First-principles data

Task: estimate the scalar-relativistic ωB97M-V result for a pair of neutral Br and Mo atoms in vacuum (CM-frame energies, classical scattering off the repulsive wall of the lowest electronic state found) (remark: not checked against measurements).
Answer: momentum-transfer cross section (at 100 eV) 4.73 Å², momentum-transfer cross section (at 300 eV) 2.96 Å², momentum-transfer cross section (at 1000 eV) 1.57 Å² and momentum-transfer cross section (at 3000 eV) 0.829 Å²